Computed values

Compound, Space group, Case, observed, Method, Result
rhombohedral In2O3, -, "(0001) surface, 7.4 Å slab", In2O3 (Ia-3): ionisation energy = 8.15 eV, PBE+D3(BJ), E_vac − E_VBM 6.72 eV
Zn3SSe2, "P6_3mc, #186", "(10-10) surface, 10.3 Å slab", -, RPBE+U, electron affinity (EA) 3.67 eV
GaB3As3Sb, "Pmm2, #25", "Sn_B center (site 2 of 3), 1 out of 12", -, PBEsol, ΔE_sub 1.35 eV
HfTiO4, "I-4m2, #119", "(100) surface, 3.9 Å slab", -, HSEsol, electron affinity (EA) 3.03 eV